DFT results

- titanium dioxide (No. 62), neutral V_O defect (3-fold site), 24-site supercell, μ_O at the O-rich limit: PBE formation energy E_f 5.06 eV